Computed values

According to hybrid DFT (HSE06), AgCuSiSe3 (space group Cc, No. 9) has a ΔH_f of -0.39 eV atom⁻¹.
At the DFT (r2SCAN) level, Y3Sc7O14 (space group Cm) shows a ΔH_f of -3.73 eV atom⁻¹.
According to r2SCANh, NaBa31Ti7PN32 (space group P1, No. 1) has a mass per unit volume of 5.63 g/cm³ and an energy relative to competing phases of 55 meV atom⁻¹.
According to DFT (r2SCAN), the (100) surface of Th4RhSn4 (space group P-43m) has a work function of 3.93 eV.
According to DFT (r2SCAN), Cu9O2 (space group P-4m2, No. 115) (remark: the magnetic order is undecided) has a magnetic moment per atom of 0.03 μB per atom.
At the r2SCAN+rVV10 level, the (01-13) surface plane of ordered MoSe0.5S1.5 (space group P3m1, No. 156) (remark: may be polar) shows a specific surface energy of 1.23 J/m².
According to r2SCAN+U, NiAl4GeO9 (space group P-1, No. 2) has a mass per unit volume of 4.79 g/cm³ and an energy relative to competing phases of 45 meV atom⁻¹.
At the DFT (r2SCAN) level, the (10-10) surface plane of K3Pd8Hg (space group P3m1, No. 156) shows a specific surface energy of 0.62 J/m².
According to DFT (r2SCAN), the (001) surface plane of Rh5CuIn6 (space group Pmmn, No. 59) (remark: on (001), nearest to Rh) has an energy barrier for dissociating gaseous H2 on the surface (r²SCAN) of 0.12 eV.
According to r2SCAN+rVV10, Lu2SeS2 (space group Fddd, No. 70) has a mass per unit volume of 6.65 g/cm³, an energy relative to competing phases of -2 meV atom⁻¹ and an atomization energy per atom of 5.86 eV atom⁻¹.
According to r2SCAN+rVV10, Ga2Te3 (space group Cc) has a ΔH_f of -0.38 eV atom⁻¹. As measured, Ga2Te3 (F-43m) has a formation enthalpy of -199 kJ/mol (298 K, calorimetry).
According to r2SCAN+rVV10, Ca3BiI3 (space group I4132, No. 214) has a shear modulus of 15 GPa and a Young's modulus of 36 GPa.
At the DFT (r2SCAN) level, La9O9(O3)(O2)4 (space group Cm, No. 8) (remark: the magnetic order is undecided) shows a site magnetic moment (max.) of 0.28 Bohr magnetons, a magnetic polarization J of 0.03 T and an energetic preference for ferromagnetism over the lowest-lying alternative ordering of 0.0 meV per magnetic atom.
According to r2SCAN+rVV10, ordered Mg0.5Zn0.5As (space group C2/m, No. 12) has a magnetic moment per atom of 0.00 μB per atom.
At the DFT (r2SCAN) level, Hf6Ti6CuC4N6 (space group Pm) shows a mass per unit volume of 9.46 g/cm³, an atomization energy per atom of 6.94 eV atom⁻¹ and a density of states at the Fermi level of 0.247 per eV per atom.
At the DFT (r2SCAN) level, the (311) surface plane of HfZr2 (space group Cmcm, No. 63) shows a work function of 3.83 eV.